With ωB97X-D3(BJ), we obtain for gaseous TeH(hmds)⁺ (doublet, cation of: (bis(trimethylsilyl)amido)hydridotellurium) a tellurium–hydrogen distance (centre to ligand) of 1.657 Å, a Te–N distance of 1.926 Å and a H–Te–N angle of 96 deg.